crystal  symmetry  case  theory  remark  result
ZrIr$_{2}$Fe intermetallic  P4/mmm  -  MS-B86bl  -  magnetic moment 0.44 μB/atom
BaCuSnGe$_{2}$ (barium copper tin germanide)  I4mm  -  LAK  -  density of states within about 0.4 eV of the Fermi level 0.268 states/eV per atom
ordered AlP$_{0.5}$Sb$_{0.5}$  P$\bar{4}$m2  biaxial ε$_{∥}$ = +1%, (110) plane  PBEsol on HSE06 bands + SOC  -  electron mobility at 300 K (mean over directions) 713.5 cm²/(V s); electron mobility at 300 K (in the strained plane, on average) 773.6 cm²/(V s); electron mobility at 300 K (normal to the strained plane) 593.3 cm²/(V s); hole mobility at 300 K (mean over directions) 717.3 cm²/(V s); hole mobility at 300 K (normal to the strained plane) 897.0 cm²/(V s)
CsReCl$_{6}$ (cesium rhenium chloride)  R$\bar{3}$  -  MS-B86bl  doubtful: it includes the strain energy of another functional's geometry  formation energy -0.85 eV/atom
MgLuZn intermetallic  P$\bar{6}$2m  -  BEEF-vdW  -  formation energy -0.23 eV/atom
TaW2Ti  Imm2  -  AM05  -  density of states within about 0.2 eV of the Fermi level 0.890 states/eV per atom; mean Fermi velocity 4.328 10⁵ m/s
Nb$_{6}$CN$_{2}$  P$\bar{3}$1m  -  DFT (PBEsol)  -  elastic constant C33 440.4 GPa; elastic constant C44 141.1 GPa; Poisson's ratio (Hill average) 0.296; longitudinal speed of sound in a polycrystal 7.313 km/s; transverse speed of sound in a polycrystal 3.937 km/s; elastic Debye temperature 551.2 K
V$_{2}$Sn intermetallic  I4/mmm  P = 6 GPa  hybrid DFT (HSE06)  without LO-TO splitting  highest zone-center phonon 289 cm-1